HSE06-D3(BJ)//r2SCAN+rVV10 with a ωB97M-V cluster correction run on hydroxylated (101) face of α-cristobalite (SiO2) bearing 4.9 Q³ silanols per nm², etch step (*O)2(*S)SiF + HCl(g) → (*O)2SiClF + *SH (HCl breaking the Si-S back bond; S in place of one of the site's O neighbours), simulation cell of 1.63 nm² (remark: r2SCAN+rVV10 missed its lab check on barriers) finished: barrier height ΔE‡ above the adsorbed pre-reaction complex = 1.40 eV, TS energy relative to isolated reactants = 1.10 eV, ΔE‡_rev = 0.49 eV, overall reaction barrier, taken as the greatest climb from any state to one after it = 1.40 eV
HSE06 on r2SCAN geometries run on amorphous mixed oxide of indium, gallium and zinc in the atomic proportions 10:1:1, O atom (neighbours In at 2.15 Å (which has 6 O), In at 2.22 Å (6 O), In at 2.26 Å (6 O), In at 2.34 Å (5 O); 3.87 Å from the defect) at an O vacancy (charge +2; the missing O was bonded to 3 In and 1 Zn; nearest metals In at 2.5 Å, In at 2.5 Å, In at 2.6 Å, Zn at 2.7 Å and In at 3.3 Å) (remark: such values missed their lab check; a learned potential made the glass) finished: ¹⁷O NMR quadrupolar coupling parameter C_Q = -1.41 MHz, electric field gradient asymmetry parameter = 0.77
HSE06//r2SCAN+rVV10 run on hydroxylated α-phase Al2O3(0001) with 15.3 bridging OH per nm², after adsorbing 5.8 HF per nm², surface area of 1.37 nm² per cell (remark: a rebuilt layer, which a real surface needn't reach) finished: valence band maximum of the slab's upper half relative to vacuum = -7.99 eV, local LUMO energy in the slab's upper half (vacuum level as zero) = -0.97 eV
r2SCAN+rVV10 run on magnesium-doped HfO2 in the polar Pca2_1 phase, Mg on 3.12% of cation sites with compensating V_O on 1.56% of O sites, (111) layer, 0% biaxial strain, one quasi-random Hf31MgO63 structure, lowest polarization-inversion path found with no constraint on the path, 32 formula units (remark: not checked against measurements) finished: polarisation switching barrier = 46.3 meV per formula unit
B2GP-PLYP-D3(BJ)//ωB97X-D3(BJ) run on the gas-phase dissociative electron attachment e⁻ + SeH(OMe) → SeH + OCH3⁻ (remark: not checked against measurements) finished: 0 K thermochemical limit for the reaction = 0.61 eV
HSE run on F on O's site in amorphous In-Ga oxide (In:Ga = 1:1), at an O site originally bonded to Ga at 1.84 Å, Ga at 1.86 Å, In at 2.08 Å, Fermi level at the conduction band minimum, against ½F2 and ½O2 (remark: a learned potential made the glass; not checked against measurements; one site in one model; includes a lasting rearrangement of the glass) finished: energy of formation for charge state -1 = 1.71 eV
PBEsol ΔSCF on r2SCAN+rVV10 geometries run on clean Ru(0001), C atom (bonded to H and 2 C; one of 2 alike) of intact adsorbed PhSH, surface coverage 0.99 nm⁻² (remark: its lab check passed, but had no case like this; at best metastable, as a reacted form is lower) finished: carbon 1s electron binding energy below the Fermi level after calibration against a single experimental peak = 284.62 eV
r²SCAN run on amorphous mixed oxide of indium, gallium and zinc in the atomic proportions 1:2:1, metal atom (of those within 4 Å) whose 1s level changes most at an O vacancy (charge +2) (remark: such values missed their lab check; a learned potential made the glass; some sites include a lasting rearrangement of the glass) finished: magnitude of the ⁶⁷Zn quadrupole coupling constant C_Q, averaged over 5 sites where the metal is Zn = 39.7 MHz, lower end of the range of ⁶⁷Zn C_Q magnitudes across 5 sites occupied by zinc = 27.5 MHz, largest absolute ⁶⁷Zn quadrupole coupling constant C_Q among 5 sites occupied by Zn = 56.0 MHz, spread (1 s.d.) in the absolute value of the nuclear quadrupole coupling constant C_Q of ⁶⁷Zn among 5 sites where the atom is zinc = 11.4 MHz, mean absolute ⁷¹Ga quadrupolar coupling constant C_Q over 7 sites where that atom is Ga = 28.7 MHz, minimum magnitude of C_Q(⁷¹Ga) over 7 such Ga sites = 9.5 MHz
HSE run on Si vacancy near the heterointerface of Si0.75Ge0.25 coherently grown on Si(001), 2.0 Å from interface 1 into the Si, bonded to 4 Si atoms (remark: one site in one model; a nearby site is lower; a lower state of another sort isn't counted; this method missed its lab check) finished: effective electron correlation energy, U_eff, of the defect in charge state +1 = 0.12 eV, effective electron correlation energy, U_eff, of the defect in charge state 0 = 0.57 eV, effective electron correlation energy, U_eff, of the defect in charge state -1 = 0.16 eV
PBE0-D3(BJ)//ωB97X-D3(BJ) run on gas-phase OH⁺ formation via e⁻ + Sb(OH)2 → Sb(OH) + OH⁺ + 2e⁻ (remark: not checked against measurements) finished: 0 K thermochemical limit for the reaction = 16.26 eV
rev-vdW-DF2 run on AlH2F/Mo(110) adsorption system (remark: some starts fell apart, so it may be short-lived) finished: adsorption zero-point energy difference, adsorbed minus free state = 0.04 eV, total net Bader charge summed over the adsorbate atoms = -0.27 e, adsorption-induced work function change at a coverage of one adsorbate per 1.12 nm² = 0.51 eV, highest harmonic vibrational frequency of the adsorbate = 1499 cm-1
r2SCAN-D4/SMD//B3LYP-D4 with no outer waters and a literature proton hydration energy run on reaction [Pt(OH)3(H2O)3]⁺(aq) ⇌ [Pt(OH)4(H2O)2](aq) + H⁺(aq) (remark: the same calculation in ωB97M-V/SMD missed its lab check; the method's mean absolute error on like measurements is 4.0 log units) finished: dissociation constant (pKa, 25 °C) = 1.5
r2SCAN+rVV10 run on one Sn atom on free-standing monolayer 1H-WSe2 with two Se vacancies, one in each face and as close as they can be (remark: this method missed its lab check) finished: −ΔE_ads at the most stable site, relative to the free atom = 2.86 eV, transition-state energy for penetration relative to the free atom = 0.10 eV, lowest-energy-site energy with respect to bulk tin = 0.53 eV, energy change on moving one Sn atom from the bulk to the transition state for crossing the sheet = 3.49 eV, energy relative to an adatom on the pristine sheet at its deepest site = -1.87 eV, E_TS for penetration vs. adatom on the pristine sheet = 1.08 eV
optB86b-vdW on r2SCAN geometries run on cubic cobalt disilicide (CoSi2) [Fm-3m], Au solute, chemical-potential range limited by precipitation of the pure elements or by vacancies forming spontaneously, without other compounds as competing phases (remark: the same calculation in r2SCAN missed its lab check; this route is in doubt) finished: Co-rich equilibrium activation enthalpy of diffusion via V_Si, with its most stable site as the zero of energy = 1.98 eV, activation energy for Si-vacancy-mediated diffusion at equilibrium under Si-rich conditions, referenced to the most stable site = 4.11 eV
r2SCAN+rVV10 run on CuInP2S6-type monolayer of CuInP2Se6, in a form with the mobile ion in the middle plane, moved towards the other metal, on the polar form's lattice (remark: not checked against measurements) finished: E_rel (reference: polar phase) = 93.56 meV per 10-atom cell
transition-state theory on ωB97M-V//r2SCAN+rVV10 run on amorphous HfO2 with 6.7 OH/nm², reaction O-[C3H9Si]* + Ru(EtCp)2 → O-Ru(EtCp)* + [C3H9Si]EtCp (Ru(EtCp)2 = bis(ethylcyclopentadienyl)ruthenium) at a full inhibitor layer of (dimethylamino)trimethylsilane (bound by SiMe3(NMe2) + H* → SiC3H9* + C2H7N; 2.5 per nm²), supercell area 1.19 nm², p_gas = 10 Pa (remark: not checked against measurements; from a constrained structure, not a true saddle; one patch of a glass that a learned potential made; the final products' energy is unknown; with estimated vibrations) finished: log10(net TOF / s⁻¹) at 150 °C, without competing reactions = -52.2, log10(net TOF / s⁻¹) at 250 °C, without competing reactions = -42.6, log10(net TOF / s⁻¹) at 350 °C, without competing reactions = -36.1
HSE06 (partly with r2SCAN force constants) + T-matrix and Boltzmann transport run on beta-gallium sesquioxide [C2/m], C incorporated on the Ga sublattice, tetrahedrally coordinated Ga site, q = +1, C displaced from the site after relaxation, defect density 1e20 cm⁻³, without free-carrier scattering (remark: the same calculation in r2SCAN missed its lab check on dopants that give free carriers; the defect's scattering is probably a little low; the longest shear waves are probably too slow) finished: average inverse relaxation time for phonon-defect scattering at 1 THz = 1.0 ns⁻¹
PBE0-D3(BJ)/SMD//B3LYP-D4 run on Ti-O scission by HO2⁻(aq) (no O-O scission in the anion, TiO2 modeled as the cluster Ti(OH)3-OTi(OH)3), 3 additional explicit water molecules, 1 M etchant, pathway in which the metal first binds the incoming group (remark: this method missed its lab check; the change with temperature is unreliable; the metal has fewer neighbors than in many solids, so may react far more easily than its film; the metal may hold too few waters; ωB97M-V's barriers on metals are below measured ones; forms with a further bridge, which can be much lower, were left out) finished: log₁₀(k_TST/s⁻¹) per bond (80 °C, [etchant] = 1 M) = 5.1
r²SCAN run on amorphous Ga-Zn oxide (Ga:Zn = 1:2), Zn atom (neighbours O at 1.86, 1.96 and 2.13 Å; nearest metal Zn at 2.51 Å; 2.03 Å from the defect) with the most spin in its sphere at an O vacancy (charge +1; the missing O was bonded to 1 Ga and 3 Zn; nearest metals Zn at 2.0 Å, Zn at 2.1 Å, Zn at 2.3 Å, Zn at 3.0 Å and Ga at 3.0 Å) (remark: not checked against measurements; a learned potential made the glass; the isotropic part lacks core polarization; this form is never the stable one in HSE06) finished: isotropic part of the ⁶⁷Zn hyperfine interaction = 276 MHz, smallest-magnitude principal value of the ⁶⁷Zn hyperfine tensor = 263 MHz, intermediate-magnitude principal component of the zinc-67 hyperfine interaction = 266 MHz, principal value of A(⁶⁷Zn) with the largest magnitude = 297 MHz
CCSD(T)//PBE0-D3(BJ) run on gas-phase reaction Al(CH2CHCH2)(CH3)2 → Al(CH3) + CH3CH2CHCH2 (remark: not checked against measurements) finished: ΔH_298K of reaction = 152.3 kJ/mol
DD-PBE0 on HSE06 geometries run on diamond cubic Si [Fd-3m], interstitial Cd, charge +1, spin 1/2, about Td symmetry, nucleus: Si with 4 Si at 2.36 Å, 7.08 Å from the atom with the most spin, mean of 4 alike (remark: this charge is never the stable one; probably depends on the cell's size; the isotropic part lacks core polarization) finished: isotropic hyperfine constant a(²⁹Si) = -4.63 MHz, b(²⁹Si) (A∥ = a + 2b) = -0.01 MHz
r²SCAN run on amorphous InGaZnO4, O atom (bonded to 3 In and 1 Zn; 2.94 Å from the defect) at interstitial H (charge +1; as a hydroxyl; nearest metals Ga at 2.3 Å, Zn at 2.5 Å, Zn at 2.5 Å, In at 2.6 Å and Zn at 2.7 Å) (remark: not checked against measurements; a learned potential made the glass; without the cell's charged background, about 0.2 eV higher per unit of positive charge; with the core hole its sign may differ) finished: O 1s BE shift (initial state only) vs. mean O BE of the defect-free film = -0.05 eV, initial-state contribution to the O 1s binding energy shift, referenced to the same atom with no defect present = 0.27 eV
rev-vdW-DF2 run on SiHN(CH3)2* → N(CH3)2* + SiH* reaction on silicon-terminated PtSi(011) (axes b < a < c) finished: N-Si bond length in the transition state (breaking bond) = 2.73 Å, imaginary frequency of the transition state (magnitude, rigid slab) = 91 cm-1, Bader charge on the adsorbate in the transition state (net) = -0.03 e, ΔE_ZPE‡ for the forward reaction = -0.05 eV
rev-vdW-DF2//r2SCAN+rVV10 run on clean W(110), reaction EtOH → C2H5O* + H* (by C-H scission; EtOH = ethanol), A = 1.13 nm² per cell (remark: not checked against measurements) finished: annealed-surface reaction energy, separated reactants to adsorbed products = -1.55 eV